DFT results

At the MACE-MPA-0 (machine-learned potential) level, BiNaH<sub>6</sub> [R-3] (biaxially strained by -0.75% in the (0001) plane) shows a strain energy of 0.074 meV per atom and a mean biaxial stress (tension positive) of -0.106 GPa.
At the PET-OMat-S (machine-learned potential) level, Mg<sub>2</sub>AsI [P3m1] (biaxially strained by -2.25% in the (10-10) plane) shows a strain energy of 7.871 meV per atom and a mean biaxial stress (tension positive) of -2.137 GPa.
At the GFN1-xTB (tight binding) level, carbon [R-3m] (biaxially strained by +2.4% in the (0001) plane) shows a strain energy of 43.04 meV per atom and a mean biaxial stress (tension positive) of 31.15 GPa.
At the PET-MAD-S 1.6 (machine-learned potential) level, LaRu4P12 [Im-3] (-0.5% uniaxial strain along [001]) shows a strain energy of 0.298 meV per atom and an axial stress under uniaxial loading (tensile positive) of -1.262 GPa.